Calculated properties

* amorphous InGaZnO$_{4}$ with a low mass density of 5.53 g cm⁻³, Ga atom (bonded to 4 O; 3.64 Å from the defect) at interstitial H (charge -1; as H on metal; nearest metals Zn at 1.7 Å, In at 1.9 Å, Ga at 3.1 Å, Ga at 3.4 Å and Zn at 3.4 Å): HSE06 on r2SCAN geometries (remark: such values missed their lab check; a learned potential made the glass; usually not the lowest form at this charge) ⁷¹Ga C_Q 15.5 MHz